Calculated properties

With r2SCAN-D4//PBE0-D3(BJ), we obtain for the gas-phase reaction YCp2(iBu) → YCp2 + iBu (remark: not checked against measurements) a bond strength as the dissociation enthalpy at T = 298 K of 267.8 kJ/mol.